1. BrClILi3 (space group Cc), +1.5% equibiaxial strain in (100): DFT-r2SCAN εs 5
2. CN2O2Y2 (space group P63/mmc), uniaxially strained by +2.25% along [0001]: DFT-r2SCAN εs 12